ordered AlAs0.5Sb0.5 (P1), neutral Al vacancy (site 1 of 6), 24-atom supercell, referenced to the pure elements by MACE-MPA-0 (machine-learned potential) -> energy of formation 2.23 eV
Ta6HgSn (Pm-3) by SevenNet-l3i5 (machine-learned potential) -> polycrystalline Poisson's ratio ν (Hill average) 0.410, longitudinal sound speed in the polycrystalline material 3.880 km s⁻¹, vt (polycrystal) 1.514 km s⁻¹, Debye temperature (elastic) 192.0 K